Computed values

zincblende gallium arsenide, Ga-site vacancy neighboring a substitutional B impurity at the Ga site (V_Ga–B_Ga), charge -1, spin 1, about Cs symmetry, nucleus: As with 4 Ga at 2.45 to 2.48 Å, 4.07 Å from the atom with the most spin, mean of 2 alike by r2SCAN on HSE06 geometries (remark: the isotropic part lacks core polarization; in a test radical the isotropic part was over 25% off the all-electron value) -> isotropic part of the ⁷⁵As hyperfine interaction 9.82 MHz, ⁷⁵As anisotropic hyperfine constant b (A∥ = a + 2b) 8.28 MHz
orthorhombic dimolybdenum carbide (Mo2C) [Pbcn, #60], N hopping between interstitial positions, at rest N takes a site of C and pushes that atom out, at the highest saddle for diffusion along [001], N next to 4 Mo by DFT (r2SCAN) (remark: rough, from a coarse k-mesh) -> V_rel 7.7 Å^3
amorphous Ga-Zn mixed oxide with a molar Ga-to-Zn ratio of 1:5, O atom (neighbours Zn at 1.93 Å (which has 4 O), Zn at 1.98 Å (4 O), Zn at 1.99 Å (3 O), Zn at 2.23 Å (4 O); 3.94 Å from the defect) at an O vacancy (charge +2; the missing O was bonded to 4 Zn; nearest metals Zn at 2.0 Å, Zn at 2.2 Å, Zn at 2.6 Å, Zn at 2.9 Å and Zn at 3.3 Å), 1 eV broadening, energy scale calibrated to ZnO's measured peak by LAK with a full core hole on r2SCAN geometries (remark: such values missed their lab check; a learned potential made the glass) -> O K-edge XAS peak position (5th of 6 peaks) 543.9 eV, O K-edge XAS peak position (6th of 6 peaks) 546.5 eV
reaction CH3OH* → CH3* + OH* on Ru(0001) precovered with 5.9 CH3 per nm², 1.02 nm² cell by harmonic transition-state theory on r2SCAN+rVV10//rev-vdW-DF2 (remark: the same calculation in rev-vdW-DF2 missed its lab check on clean surfaces' barriers) -> log10 of the forward rate constant in s⁻¹ at 200 °C -2.7, log10 of the forward rate constant in s⁻¹ at 300 °C 0.2, log10 of the forward rate constant in s⁻¹ at 400 °C 2.3, log10 kb (s⁻¹ per site, unit coverages) at 300 °C -6.9, log₁₀ of the reaction probability per gas-surface collision at 300 °C, without blocking by the layer -11.7
orthorhombic nickel monosilicide (NiSi) [Pnma, #62], substitutional Os impurity at the Si site (Os_Si) by PBEsol on r2SCAN geometries (remark: not checked against measurements) -> heat of solution of osmium (references: bulk Os and bulk Si) 3.32 eV
amorphous SiO2 with 4.1 F per nm², etch step (*O)3SiF + HF(g) + HF(g) → (*O)2SiF2 + *OH + HF(g) (HF breaking the Si-O back bond, with a second HF as the proton's relay), at the Si that starts bonded to F at 1.56, O at 1.61, O at 1.62 and O at 1.64 Å, whose 1.64 Å bond breaks, 1.45 nm² cell by r2SCAN+rVV10 (remark: this method missed its lab check on barriers; one patch of a glass that a learned potential made; one site of one small amorphous model; the surface is metastable, as it has a lower form) -> activation barrier relative to the adsorbed reactants 0.97 eV, energy of the transition state with respect to the infinitely separated reactants 0.10 eV, backward activation energy Ea,b (adsorbed products as reference) 1.74 eV, overall reaction barrier, taken as the greatest climb from any state to a later one on the energy profile including desorption 0.97 eV
amorphous In-Ga-Zn oxide (In:Ga:Zn = 1:3:6), Ga atom (with a share of the trapped electrons; neighbours O at 1.87, 1.89 and 2.01 Å; nearest metal Zn at 2.66 Å; 1.46 Å from the defect) at an O vacancy with one H 2.3 Å away (charge -1; as H on metal; the missing O was bonded to 1 Ga and 3 Zn; the metals nearest to the vacant site are Ga at 1.5 Å, Zn at 1.7 Å, Zn at 1.7 Å, Zn at 2.6 Å and In at 3.4 Å) by DFT (r2SCAN) (remark: not checked against measurements; a learned potential made the glass; metals trap two of the electrons, and in HSE06 such forms are almost never as stable as charge +1; without the cell's charged background, about 0.2 eV higher per unit of positive charge; with the core hole its sign may differ) -> initial-state gallium 1s core-electron binding energy minus its mean value in the film without defects 0.05 eV, Ga 1s binding energy shift without final-state effects, relative to the same atom in the absence of the defect 0.26 eV
hydroxylated monoclinic HfO2(-111), with 2.3 terminal OH and 2.3 bridging OH per nm², C atom (bonded to 3 H and Al) of intact adsorbed AlHMe2, coverage 0.76 per nm² by PBEsol ΔSCF on r2SCAN+rVV10 geometries (remark: not checked against measurements; a bond of the surface opens) -> core-level C 1s binding-energy shift (relative to C bonded to 3 H and Al in gaseous AlHMe2) -1.88 eV
aqueous cleavage of the Ge-Si bond of GeH2-Si on an edge of a ten-atom cage cut from silicon and capped with H, as on a (100) face, with Si elsewhere (a cluster model of SiGe) by water, 3 further explicit waters, in pure water, an alternative to the lowest path found, direct path with no adduct by r2SCAN-D4/SMD//B3LYP-D4 (remark: this method missed its lab check; ωB97M-V's barriers for Ge and SiGe are far above those from measured etch rates) -> Δ‡G at 25 °C (greatest increase from the reactants or any preceding local minimum) 182.8 kJ mol⁻¹
the reaction Ni(CH2CHCH)(Cp)* → Ni(Cp)* + CH2CHCH* on Al-terminated NiAl(100) by harmonic transition-state theory on rev-vdW-DF2 (remark: this method missed its lab check on barriers; an earlier saddle may be higher) -> log10 of the forward rate constant in s⁻¹ at 200 °C 11.6, log10 of the forward rate constant in s⁻¹ at 300 °C 11.9, log10 of the forward rate constant in s⁻¹ at 400 °C 12.2, log10 kb (s⁻¹ per site, unit coverages) at 300 °C 3.4
gaseous S(OtBu)2, name: bis(tert-butoxo)sulfur by ωB97M-V//ωB97X-D3(BJ) (remark: not checked against measurements) -> vertical ionization energy 8.07 eV, adiabatic ionization energy 7.45 eV, adiabatic electron affinity (EA_a) 0.00 eV, VDE of the anion 2.50 eV
single Cr atom on suspended single-layer 1T-ZrS2 with one V_S in the top face by rev-vdW-DF2 on r2SCAN+rVV10 geometries (remark: not checked against measurements) -> penetration barrier from above, relative to the landing site 1.97 eV, Ea for penetration of the sheet from below, from the landing site 1.82 eV, energy barrier for passing through the monolayer from its lowest-energy site 2.02 eV
hydrolytic cleavage of the Si-P linkage of SiF3-PH2 in water (cluster model of P-doped Si), 3 further explicit waters, in pure water, associative path by LC-ωPBE-D3(BJ)/SMD//B3LYP-D4 (remark: this method missed its lab check; no saddle was found, so a constrained structure stands in for it) -> Gibbs free energy change at 25 °C from the separated reactants to transition state 1 (Si-O bond-forming step) 26.6 kJ mol⁻¹, ΔG‡ of TS4 measured from the separated reactants (Si–O bond-forming step, 25 °C) 0.9 kJ mol⁻¹
added iridium atom in amorphous SiO2 of normal density made by bond switching, charge 0, mean over cells' lowest sites by DFT (r2SCAN) (remark: the glass is a bond-switching model) -> Bader charge on the Ir atom -0.16 e, total spin moment M_tot 1 Bohr magnetons
Rh [Fm-3m], free-standing 3.08 nm thick (111) film, 14 atomic layers, with 8 O atoms/nm² adsorbed in an ordered layer on the top face, 300 K, current along [10-1], by projection on atomic spheres by DFT (r2SCAN) -> proportion of conductance from surface states in the ballistic limit (weight within 5 Å of the surface exceeding 75%) 0.0 %
TS1 in water for HF breaking the Si-O linkage of Si(CH3)(OH)2-OSiH3 (cluster model for a low-k organosilicate dielectric), 2 further explicit waters, etchant at 1 mol/L, associative path; at this point: Si-F forms and 2 H transfers by B3LYP-D4/C-PCM -> interatomic distance r(Si-O) for the bond to the departing group 1.742 Å, imag. freq. (abs. value) 470 cm^-1, bond-forming Si–F distance 1.871 Å, bond angle between the attacking and departing groups 173 °
Ge(111):H with one H on every atop site, band of the rock of CH3 bonded to Si (the 3rd highest in wavenumber of 3 such; one mode per cell) at the reacting site after the step Ge-H* + SiMe3(NMe2) → Ge-SiMe3* + HNMe2, 1.2 nm² cell by rev-vdW-DF2 (remark: the product may have lower forms) -> harmonic frequency ω 669 cm^-1
clean α-Al2O3(0001) surface, etch step Cl2(g) → Cl (on 1 Al) + Cl (on 1 O), with the surface's O-Al formed (Cl2 breaking its Cl-Cl bond), 1.37 nm² cell by ωB97M-V//r2SCAN+rVV10 (remark: not checked against measurements) -> reactant adsorption energy before reaction (negative means binding) -0.37 eV, ΔE from the separated reactants to the product -0.91 eV
gaseous Ti(NHtBu)(OMe)3⁺, doublet, cation of: (tert-butylamido)trimethoxotitanium by ωB97X-D3(BJ) -> Hirshfeld atomic charge of Ti 0.69 e, Hirshfeld charge on the tert-butylamido ligand 0.47 e, Hirshfeld charge summed over the atoms of a single methoxo ligand -0.05 e, Hirshfeld spin population on the Ti atom 0.01, tert-butylamido ligand spin population (Hirshfeld) 0.94, sum of Hirshfeld atomic spin populations within each methoxy group 0.02
amorphous indium gallium zinc oxide with an atomic ratio of In:Ga:Zn = 4:1:1, O atom (bonded to 3 In; 2.72 Å from the defect) at an O vacancy holding two H (charge 0; as two H on metals; the missing O was bonded to 4 In; nearest metals In at 2.1 Å, In at 2.2 Å, In at 2.3 Å, In at 2.4 Å and Ga at 3.2 Å) by LAK on r2SCAN geometries (remark: such values missed their lab check; a learned potential made the glass) -> ¹⁷O quadrupole coupling constant (C_Q) 5.07 MHz
W(CO)6 on θ-TaN(0001) with a full NH layer in place of the next N layer, coverage 1.12 per nm², intact by r2SCAN+rVV10 (remark: not checked against measurements; an idealized termination) -> adsorption energy (negative if bound) -0.47 eV
unsupported (110) nanosheet comprising 8 cationic layers of orthorhombic Pca21-ZrO2, polar axis c, with 1 × (3 O replaced by 2 N) on each face per 37 Å² cell by r2SCAN+rVV10 (remark: not checked against measurements) -> IP − IP_bare (each from the bulk valence band edge and averaged over both faces) -0.55 eV
cubic Sc2O3 [Ia-3], vanadium (V, which isn't a vacancy) on Sc's site, on the 24d site with 6 O neighbours at a mean 2.12 Å by hybrid DFT (HSE06) (remark: this method missed its lab check) -> maximum stable charge state, q_max 2 e, lowest stable net charge -1 e
amorphous In-Zn mixed oxide with a molar In-to-Zn ratio of 1:2, Zn atom (neighbours O at 1.95, 1.98 and 1.99 Å; H at 1.67 Å; nearest metal Zn at 3.00 Å; 1.67 Å from the defect) at an O vacancy holding one H (charge +1; as H on metal; the missing O was bonded to 1 In and 3 Zn; nearest metals Zn at 1.9 Å, Zn at 2.0 Å, In at 2.3 Å, Zn at 2.6 Å and Zn at 3.4 Å) by HSE06 ΔSCF on r2SCAN geometries (remark: not checked against measurements; a learned potential made the glass; without the cell's charged background, about 0.2 eV higher per unit of positive charge) -> Zn 2p binding energy relative to the average for zinc in the defect-free film 0.28 eV